PbCrO4 (space group P21/c) by r2SCAN => mean Bader charge (Pb) 1.60 e, mean Bader charge (Cr) 2.18 e, mean Bader charge (O) -0.94 e
MgPd4In (space group Cmmm) by r2SCAN => elastic constant (C44) 78.5 GPa, elastic constant (C55) 24.1 GPa, elastic constant (C66) 80.2 GPa